Computed values

crystal	case	theory	remark	result
5-layer stack of WS2 in AbA CaC BcB CbC BaB stacking	site letters run upward through the stack, cations lowercase and anions uppercase	r2SCAN+rVV10	not checked against measurements	mean electrostatic potential at the atomic positions in layer 2 referenced to that in layer 1 (bottom layer counted first) 61.0 mV; sheet density of electrons donated by layer 1 to layer 2 above -1.72 ×10¹² cm⁻²; mean electrostatic potential at the atomic positions in layer 3 referenced to that in layer 2 (bottom layer counted first) 55.1 mV; sheet density of electrons donated by layer 2 to layer 3 above -1.68 ×10¹² cm⁻²; mean electrostatic potential at the atomic positions in layer 4 referenced to that in layer 3 (bottom layer counted first) -0.4 mV; sheet density of electrons donated by layer 3 to layer 4 above 0.01 ×10¹² cm⁻²
5-layer stack of BN in Ab Bc Ab Ba Ac stacking	site letters run upward through the stack, cations lowercase and anions uppercase	HSE06 on r2SCAN+rVV10 geometries	not checked against measurements	mean electrostatic potential at the atomic positions in layer 2 referenced to that in layer 1 (bottom layer counted first) 129.6 mV; mean electrostatic potential at the atomic positions in layer 3 referenced to that in layer 2 (bottom layer counted first) -111.2 mV; mean electrostatic potential at the atomic positions in layer 4 referenced to that in layer 3 (bottom layer counted first) -0.6 mV; mean electrostatic potential at the atomic positions in layer 5 referenced to that in layer 4 (bottom layer counted first) 88.9 mV
a 6-layer stack of WSe2 in AbA BcB CaC AbA BcB CaC stacking	sites lettered from the bottom, anions in capitals	optB86b-vdW	not checked against measurements	mean electrostatic potential at the atomic positions in layer 2 referenced to that in layer 1 (bottom layer counted first) -41.1 mV; mean electrostatic potential at the atomic positions in layer 3 referenced to that in layer 2 (bottom layer counted first) -50.8 mV; mean electrostatic potential at the atomic positions in layer 4 referenced to that in layer 3 (bottom layer counted first) -50.7 mV; mean electrostatic potential at the atomic positions in layer 5 referenced to that in layer 4 (bottom layer counted first) -50.9 mV; mean electrostatic potential at the atomic positions in layer 6 referenced to that in layer 5 (bottom layer counted first) -58.6 mV
5-layer stack of MoS2 in AbA CaC AcA BaB AbA stacking	site letters run upward through the stack, cations lowercase and anions uppercase	DFT (LDA)	not checked against measurements	mean electrostatic potential at the atomic positions in layer 2 referenced to that in layer 1 (bottom layer counted first) 93.8 mV; mean electrostatic potential at the atomic positions in layer 3 referenced to that in layer 2 (bottom layer counted first) 1.8 mV; mean electrostatic potential at the atomic positions in layer 4 referenced to that in layer 3 (bottom layer counted first) 81.0 mV; mean electrostatic potential at the atomic positions in layer 5 referenced to that in layer 4 (bottom layer counted first) -13.5 mV